Formula & Case & Method & Harmonic frequency 1 of 6 (lowest to highest) [1/cm] & Harmonic frequency 2 of 6 (lowest to highest) [1/cm] & Harmonic frequency 3 of 6 (lowest to highest) [1/cm] & Harmonic frequency 4 of 6 (lowest to highest) [1/cm] & Harmonic frequency 5 of 6 (lowest to highest) [1/cm] & Harmonic frequency 6 of 6 (lowest to highest) [1/cm] \\
\hline
gaseous ScCl2I & name: dichloroiodoscandium & ωB97X-D3(BJ) & 66 & 69 & 83 & 264 & 443 & 492 \\